First-principles data

Crystal & Case & Theory & Remark & Ionization energy [eV] \\
\hline
ordered WS1.5Se0.5 & sheet, +1.5% uniaxial strain along a shortest lattice vector & r²SCAN & doubtful & 5.5 \\
bismuth sulfide (Bi2S3) & sheet & HSE06 & - & 6.8 \\
WSe2 & sheet, on the lattice of WS2 & rev-vdW-DF2 & - & 5.1 \\
Zn2PBr & sheet & RPBE & doubtful & 4.2 \\
ordered Hf0.5Zr0.5NBr & sheet, +6% uniaxial strain in its plane, at right angles to a shortest lattice vector & LDA & - & 6.5 \\
ordered GaTe0.5Se0.25S0.25 & sheet, +1.2% biaxial strain in its plane & HSE06@PBE & doubtful & 5.9 \\
BiSbI6 & sheet, -1% uniaxial strain along a shortest lattice vector & GGA-PBE & - & 6.3 \\
tungsten ditelluride (WTe2) & sheet, -0.8% biaxial strain in its plane & PBE0@PBE & - & 5.2 \\
tin monoxide (SnO) & sheet, -0.8% biaxial strain in its plane & GGA-PBEsol & - & 5.4 \\
Sb2SeTe2 & sheet & r²SCAN & - & 5.0 \\
ordered Hf0.5Ti0.5Se2 & sheet, +4% uniaxial strain along a shortest lattice vector & r²SCAN & - & 5.6 \\
tin dioxide (SnO2) & sheet, on the lattice of PtO2 & r²SCAN & - & 9.0 \\
tin monosulfide (SnS) & sheet, +0.75% biaxial strain in its plane & BLYP & - & 4.2 \\
ordered W0.5Mo0.5S2 & sheet & HSE06@PBE & - & 6.0 \\
Sn2NBr & sheet, -0.8% uniaxial strain in its plane, at right angles to a shortest lattice vector & GGA-PBE & - & 5.4 \\
Hf2ZrS6 & sheet, +0.75% biaxial strain in its plane & HSEsol & - & 7.0 \\
HfSSe & sheet & GGA-PBEsol & - & 5.7 \\
ordered Sn0.5Ge0.5Bi2Se4 & sheet, -1.2% biaxial strain in its plane & HSE06 & doubtful & 5.9 \\
ordered GeS0.5Se0.5 & sheet & GGA-PBE & - & 4.7 \\
Ga3Te2Se & sheet & RPBE & doubtful & 5.1 \\
As6SSe4Te4 & sheet, on the lattice of Sb6SSe4Te4 & LAK & doubtful: a control may not isolate what it is meant to, or may not be quite as described & 5.6 \\
cadmium iodide (CdI2) & sheet, +2.25% biaxial strain in its plane & WC & - & 6.4 \\
AlBP2 & sheet & HSE06@PBE & - & 5.6 \\
ordered Mo0.5W0.5Te2 & sheet, -1.5% biaxial strain in its plane & LDA & - & 5.0 \\